DFT results

PET-MAD-S 1.6 (machine-learned potential) gives indium gallium nitride (In4GaN5) in Immm, orthorhombic an energy of formation of 0.0 eV per atom.
MACE-MPA-0 (machine-learned potential) gives cesium rubidium gallium oxide (CsRbGa2O4) in I-4, tetragonal an energy of formation of -1.9 eV per atom.
MACE-MPA-0 (machine-learned potential) gives Gd3ScC in Pm-3m an energy of formation of 0.0 eV per atom.
MACE-MPA-0 (machine-learned potential) predicts that HgScOSe in C2/m, monoclinic (remark: doubtful: it relaxed to a cell whose proportions differ from the given one's by over 8%) has an energy of formation of -1.8 eV per atom.
MACE-MPA-0 (machine-learned potential) predicts that potassium sodium thallium bromide (KNaTl2Br4) in P2/m, monoclinic has an energy of formation of -1.4 eV per atom.
RPA@r²SCAN predicts that aluminum bismuth selenide (Al2BiSe) in R-3m, rhombohedral (remark: doubtful: it includes the strain energy of another functional's geometry) has an energy of formation of -0.2 eV per atom.
r²SCAN predicts that CdZn3Sn2O8 in R-3m has an energy of formation of -1.5 eV per atom.
MACE-MPA-0 (machine-learned potential) predicts that TiWSSe3 in P3m1, trigonal (remark: doubtful: it includes the strain energy of another functional's geometry) has an energy of formation of -0.7 eV per atom.
LDA predicts that Mg4SiSn in P4/mmm, tetragonal has an energy of formation of -0.1 eV per atom.
GGA-PBEsol gives Bi4SeTe5 in C2/m, monoclinic an energy of formation of -0.2 eV per atom.
SG4 gives KRbAg2ZrTe4 in P2, monoclinic an energy of formation of -0.7 eV per atom.
GGA-PBEsol gives scandium indium selenide (ScInSe2) in R-3m, rhombohedral an energy of formation of -1.2 eV per atom.
HSE predicts that CaPd2SiAs in I4mm, tetragonal has an energy of formation of -0.9 eV per atom.
optB88-vdW predicts that the Ba-Ca-Cd compound Ba7CaCd2 in P1, triclinic (remark: doubtful: it includes the strain energy of another functional's geometry) has an energy of formation of -0.1 eV per atom.
TM predicts that Mg2SeI2 in P-3m1, trigonal (remark: doubtful: it includes the strain energy of another functional's geometry) has an energy of formation of -1.3 eV per atom.
r²SCAN+rVV10 gives the Mg-Zn-Al compound MgZnAl in F-43m, cubic an energy of formation of 0.0 eV per atom.